{"formula": "Th2OsSi2", "sg": "C2/m", "xc": "r2SCAN+rVV10", "remark": "the magnetic order is undecided", "net magnetic moment [μB per atom]": 0.1}